DFT results

With r²SCAN+rVV10, we obtain for a surface Hf atom (bonded to 5 O, and to O of the adsorbate; 0.7 Å below the adsorbate-free surface's top heavy atom) beside reacted MoO2Cl2 (split into ClMoO2 (on Hf and O) and Cl (on Hf)) on bare m-HfO2(001) surface (surface coverage 0.95 nm⁻²) (remark: the surface is metastable, as it has a lower form; other products may be lower) a shortest Hf-O bond distance of 1.92 Å, a longest Hf–O bond length of 2.41 Å and a Hf–O(ads) bond length of 2.01 Å.